Calculated properties

We ran hybrid DFT (HSE06) on La3CAs (space group Pm-3m) (on the lattice of La3CSb) and found that its density of states within about 0.2 eV of the Fermi level is 0.605 states/eV per atom.

We ran DFT (PBEsol) on Au2CuAl3 (space group P-3m1) and found that its density of states within about 0.2 eV of the Fermi level is 0.255 states/eV per atom.

We ran DFT (PBEsol) on TiV3C2 (space group P3m1) (on the lattice of TiTa3C2) and found that its density of states within about 0.2 eV of the Fermi level is 1.075 states/eV per atom, its spin polarisation near the Fermi level is -2.67 %, its largest spin moment on one atom is 0.249 μB, its Drude plasma energy (mean over directions) is 2.047 eV, its Drude plasma energy (in the basal plane) is 1.891 eV and its Drude plasma energy (along c) is 2.328 eV.

When Hf4In2CO (space group P-3m1) is calculated with r²SCAN+SOC, the density of states within about 0.2 eV of the Fermi level is 0.451 states/eV per atom.

We ran DFT (r2SCAN) on TaMo6 (space group R-3m) (-2% biaxial strain in the (0001) plane) and found that its density of states within about 0.2 eV of the Fermi level is 0.460 states/eV per atom, its energy relative to the unstrained cell is 16.40 meV/atom and its mean in-plane stress, positive in tension is -8.320 GPa.

We ran DFT (r2SCAN) on Sc4SnN2S (space group P-6m2) and found that its density of states within about 0.2 eV of the Fermi level is 0.340 states/eV per atom.

We ran DFT (r2SCAN) on Ge7C (space group Cm) (on the lattice of Si7C) and found that its density of states within about 0.2 eV of the Fermi level is 0.092 states/eV per atom.

When TaNb3Mo4 (space group Pmmm) (+0.8% uniaxial strain along [010]) is calculated with HISS, the density of states within about 0.2 eV of the Fermi level is 0.557 states/eV per atom, the energy relative to the unstrained cell is 0.204 meV/atom and the uniaxial stress, positive in tension is 0.659 GPa.

We ran WC on Pt5Al3 (space group Cmmm) and found that its density of states within about 0.2 eV of the Fermi level is 0.308 states/eV per atom.

We ran DFT (r2SCAN) on HfZrMoCu (space group F-43m) and found that its density of states within about 0.2 eV of the Fermi level is 0.672 states/eV per atom, its mean Fermi velocity is 4.325 10⁵ m/s, its Drude plasma energy (mean over directions) is 4.700 eV and its resistivity times mean free path, ρλ (mean over directions) is 10.67 10⁻¹⁶ Ω m².

We ran optB88-vdW on Co2ZrGe2 (space group I4/mmm) (+1.6% biaxial strain in the (110) plane, other dimensions held) and found that its density of states within about 0.2 eV of the Fermi level is 0.676 states/eV per atom.

We ran DFT (r2SCAN) on BaVN2 (space group P4/nmm) and found that its density of states within about 0.2 eV of the Fermi level is 0.693 states/eV per atom.